{"compound": "Fe7 W6(0001)", "space_group": "No. 166", "method": "RPBE", "remark": "on the W side of (0001)", "dissociative adsorption barrier of gas-phase H2O (RPBE) [eV]": 0.00}
{"compound": "indium nitride", "system": "hydrogen interstitial (H_i)", "method": "r²SCAN", "H–host binding energy for a single guest atom [eV]": -0.79, "V(host + one H atom) − V(host) [Å³]": 11.9, "difference in total cell magnetic moment (with minus without one interstitial H atom) [μB]": 0.00}
{"compound": "lithium chromium titanate", "space_group": "No. 74", "method": "HSE", "calculated lowest direct bandgap [eV]": 3.63}
{"compound": "Hg1 Mg1 P4 Sn2", "space_group": "No. 82", "method": "an optimally tuned hybrid with spin-orbit coupling", "calculated VBM–CBM gap [eV]": 1.3}
{"compound": "trirutile magnesium bismuthate", "method": "HSE", "calculated VBM–CBM gap [eV]": 1.0, "expt.": "optical gap 1.8 eV (diffuse reflectance)"}
{"compound": "Ca2 Cd1 P2", "space_group": "No. 36", "method": "the study of doping limits (r2SCAN, against HSE06's band edges)", "CBM energy minus n-type Fermi-level pinning energy [eV]": 0.353, "p-type doping limit relative to the valence band maximum [eV]": 0.23}
{"compound": "Er2 Sn4 Zr3", "space_group": "No. 14", "method": "r²SCAN", "E_form [eV per atom]": -0.7}
{"compound": "InSI", "space_group": "Pmmn", "method": "r2SCAN+rVV10", "volume [A^3/atom]": 31}
{"compound": "Fe2Ni3", "space_group": "I4/mmm", "system": "neutral Fe vacancy", "method": "r²SCAN", "total magnetic moment difference (cell with one vacancy minus perfect cell) [μB]": -2.1}
{"compound": "K2LiAlP2", "space_group": "Ibam", "method": "HSE", "calculated lowest direct bandgap [eV]": 3.05}
{"compound": "Mg5 S4 Se1", "space_group": "No. 166", "method": "r2SCAN+rVV10", "E_form [eV per atom]": -1.6}
{"compound": "Hf1 Ti1 W4(3 1 1)", "space_group": "No. 216", "method": "r²SCAN", "remark": "on the second side of (311), O next to Hf, H to Hf, Ti and W", "dissociative chemisorption energy of H2O with fragments on neighbouring sites at the r²SCAN level [eV]": -2.67}
{"compound": "Mg3 Pt5(1 1 0)", "space_group": "No. 65", "method": "r²SCAN", "γ_surf [J m⁻²]": 1.7}
{"compound": "As7 F48 N8 O16 Pd1", "space_group": "No. 2", "method": "r2SCAN+rVV10", "compression modulus [GPa]": 21}
{"compound": "Co1 Fe1 Si2(1 1 1)", "space_group": "No. 4", "system": "slab: large", "method": "RPBE", "DFT-RPBE adsorption energy E_ads of O [eV]": -0.555}
{"compound": "Au1 Cs1 S3 Si1", "space_group": "No. 12", "method": "r2SCAN+rVV10", "E_form [eV per atom]": -0.9}
{"compound": "Al1 N4 Ta3", "space_group": "No. 221", "method": "r²SCAN", "E_form [eV per atom]": -0.9}
{"compound": "Ba5 Ga6 O14", "space_group": "No. 36", "system": "sulfur interstitial (S_i)", "method": "r²SCAN", "V(host + one S atom) − V(host) [Å³]": 9.6, "difference in total cell magnetic moment (with minus without one interstitial S atom) [μB]": 0.00}
{"compound": "Sr7Mn4O15", "space_group": "P21/c", "method": "r²SCAN", "largest local moment [μB]": 2.36, "magnetisation μ0M [T]": 0.00, "energy gain of the FM state over the most stable alternative spin configuration [meV per magnetic atom]": -39.8}
{"compound": "Te2 Zr3", "space_group": "No. 139", "method": "optB86b-vdW", "E_form [eV per atom]": -0.7}
{"compound": "Mo1 N3 Y1", "space_group": "No. 15", "method": "r²SCAN", "electronic part of the relative permittivity at the r²SCAN level": 7.18}
{"compound": "Ag1 Rb2 S4 V1", "space_group": "No. 70", "method": "G0W0@r2SCAN (with r2SCAN's spin-orbit coupling added)", "minimum vertical band gap from one-shot GW with spin-orbit coupling [eV]": 2.89, "calculated G0W0+SOC direct–fundamental gap difference [eV]": 0.09}
{"compound": "O2 Sn1 Sr1(0 0 1)", "space_group": "No. 59", "method": "band alignment (HSE06, as a correction to r2SCAN+rVV10)", "HSE06 driving force for photocatalytic H₂ evolution at pH 7 [eV]": 0.07, "HSE06 driving force for water oxidation at pH 7 [eV]": 0.48, "lesser of the H₂ and O₂ evolution margins in neutral water at the lowest-energy facet with the HSE06 hybrid functional [eV]": 0.07}
{"compound": "TlPbCuAs2S5", "space_group": "P-1", "method": "r²SCAN", "volume [A^3/atom]": 24}